LAK on r²SCAN geometries run on a-In–Ga–Zn–O with cation ratio In:Ga:Zn = 1:3:6, O atom (bonded to 1 Ga and 3 Zn; 2.95 Å from the defect) at interstitial H (charge -1; as a hydroxyl; nearest metals Zn at 2.4 Å, Zn at 2.4 Å, Zn at 2.6 Å, Ga at 2.7 Å and Ga at 2.8 Å) (remark: such values missed their lab check; a learned potential made the glass; metals trap two of the electrons, and in HSE06 such forms are almost never as stable as charge +1; includes a lasting rearrangement of the glass) finished: quadrupole coupling C_Q of ¹⁷O = 2.39 MHz
r²SCAN+rVV10 run on Al(111) + 14.5 Cl/nm² (adsorbed on the bare surface), reaction HCl(g) → Cl(surface) + 1/2 H2(g), 0.83 nm² slab cell (remark: this method missed its lab check; a rebuilt layer, which a real surface needn't reach) finished: mean reaction energy (from zero up to this coverage) = -1.36 eV